We ran DFT-r2SCAN on ruthenium gold fluoride (RuAuF<sub>6</sub>) [R-3m] (remark: doubtful) and found that its hole effective mass m<sub>h</sub>* harmonically averaged over directions is 3.667 m_0.
When Cs<sub>4</sub>K<sub>2</sub>SbP [P-6m2] (+2% [0001] uniaxial strain) is calculated with DFT-HSE06 (remark: doubtful), the hole effective mass m<sub>h</sub>* harmonically averaged over directions is 1.457 m_0.
When BaTl<sub>2</sub>Se<sub>2</sub>O<sub>8</sub> [R-3m] is calculated with DFT-r2SCAN (remark: doubtful), the hole effective mass m<sub>h</sub>* harmonically averaged over directions is 2.516 m_0.
We ran DFT-r2SCAN on InGa<sub>5</sub>BP<sub>7</sub> [R3m] (remark: doubtful: the gap is so narrow that the bands may be inverted) and found that its hole effective mass m<sub>h</sub>* harmonically averaged over directions is 0.350 m_0.
We ran r²SCAN+D3(BJ) on Ge<sub>2</sub>H<sub>4</sub>O<sub>2</sub>SSe [Pc] (pressurized to 4 GPa) and found that its hole effective mass m<sub>h</sub>* harmonically averaged over directions is 1.047 m_0.
When calcium lead molybdenum oxide (CaPbMo<sub>2</sub>O<sub>8</sub>) [I-4] is calculated with DFT-PBEsol, the hole effective mass m<sub>h</sub>* harmonically averaged over directions is 1.847 m_0, the Hill shear modulus is 30.94 GPa, the aggregate Young's modulus Y (VRH) is 81.90 GPa, the elastic stiffness c11 is 126.6 GPa and the elastic stiffness c12 is 65.69 GPa.
We ran DFT-HSE06 on Mg<sub>3</sub>La<sub>2</sub>LuN<sub>3</sub>O<sub>3</sub> [C2/m] (remark: doubtful) and found that its hole effective mass m<sub>h</sub>* harmonically averaged over directions is 0.671 m_0.
When NaAl<sub>2</sub>S<sub>3</sub>I [Cm] (in the AgAl<sub>2</sub>S<sub>3</sub>I lattice) is calculated with TASK (remark: doubtful), the hole effective mass m<sub>h</sub>* harmonically averaged over directions is 0.819 m_0.
We ran DFT-PBEsol on Mg2Zn3Se2O3 [P1] (on the lattice of Mg2Zn3S2O3) and found that its hole effective mass m<sub>h</sub>* harmonically averaged over directions is 1.911 m_0.
We ran rVV10 on In<sub>2</sub>CS [P-4m2] and found that its hole effective mass m<sub>h</sub>* harmonically averaged over directions is 0.118 m_0.
When C<sub>5</sub>H<sub>9</sub>Br<sub>4</sub>Hg<sub>2</sub>NO<sub>2</sub> [P1] (in the C<sub>5</sub>H<sub>9</sub>Cl<sub>4</sub>Hg<sub>2</sub>NO<sub>2</sub> lattice) is calculated with r²SCAN+rVV10, the hole effective mass m<sub>h</sub>* harmonically averaged over directions is 1.453 m_0.
When AgYPo<sub>2</sub> [R-3m] is calculated with TM, the hole effective mass m<sub>h</sub>* harmonically averaged over directions is 0.173 m_0.
We ran rVV10 on C<sub>6</sub>N<sub>6</sub>O<sub>3</sub> [P2<sub>1</sub>] (+2.25% equibiaxial strain in (001), other strain components zero) (remark: doubtful) and found that its hole effective mass m<sub>h</sub>* harmonically averaged over directions is 4.923 m_0.
When 1T-tin diselenide (ε<sub>biax</sub> = +0.75% in the (10-10) plane) is calculated with r²SCAN+D3(BJ), the hole effective mass m<sub>h</sub>* harmonically averaged over directions is 1.065 m_0, the strain energy is 0.587 meV per atom and the average in-plane normal stress (+ tensile, − compressive) is 0.534 GPa.
When C<sub>2</sub>F<sub>6</sub>Hg<sub>2</sub>O<sub>6</sub>S<sub>2</sub> [P-1] (pressurized to 3 GPa) is calculated with DFT (LDA), the hole effective mass m<sub>h</sub>* harmonically averaged over directions is 5.299 m_0.
We ran DFT-PBEsol on Pb<sub>2</sub>Mg<sub>2</sub>SSe<sub>3</sub> [P4mm] (ε<sub>biax</sub> = +1.5% in the (110) plane) and found that its hole effective mass m<sub>h</sub>* harmonically averaged over directions is 0.273 m_0, its strain energy is 4.145 meV per atom and its average in-plane normal stress (+ tensile, − compressive) is 1.874 GPa.
When CsCrTe2 [R3m] is calculated with DFT-PBEsol (remark: doubtful), the hole effective mass m<sub>h</sub>* harmonically averaged over directions is 1.780 m_0.
We ran OFR2 on strontium magnesium selenide (Sr<sub>4</sub>MgSe<sub>5</sub>) [I4/mmm] and found that its hole effective mass m<sub>h</sub>* harmonically averaged over directions is 0.538 m_0.
When C<sub>7</sub>H<sub>8</sub>N<sub>2</sub>O<sub>2</sub> [P-1] is calculated with rVV10 (remark: doubtful), the hole effective mass m<sub>h</sub>* harmonically averaged over directions is 2.760 m_0.
When C<sub>28</sub>H<sub>16</sub>N<sub>2</sub> [C2/c] (shear strain of +3.6% between the [010] and [001] directions) is calculated with rVV10 (remark: doubtful: the cell isn't fully relaxed), the hole effective mass m<sub>h</sub>* harmonically averaged over directions is 4.405 m_0, the strain energy is 0.128 meV per atom and the stress in shear is 0.068 GPa.
We ran DFT-r2SCAN on Be<sub>2</sub>HgZnTeSe<sub>3</sub> [Cm] (+1.6% equibiaxial strain in (001), other strain components zero) and found that its hole effective mass m<sub>h</sub>* harmonically averaged over directions is 0.331 m_0, its strain energy is 5.114 meV per atom and its average in-plane normal stress (+ tensile, − compressive) is 2.211 GPa.
When BiPbF7 [P-1] is calculated with DFT (LDA), the hole effective mass m<sub>h</sub>* harmonically averaged over directions is 2.372 m_0.
We ran HSEsol on β-O [R-3m] (+2% biaxial strain in the (0001) plane, other dimensions held) (remark: doubtful) and found that its hole effective mass m<sub>h</sub>* harmonically averaged over directions is 5.102 m_0.
When Mg<sub>3</sub>Zn<sub>3</sub>S<sub>2</sub>Se<sub>4</sub> [Cm] is calculated with DFT-r2SCAN, the hole effective mass m<sub>h</sub>* harmonically averaged over directions is 0.560 m_0.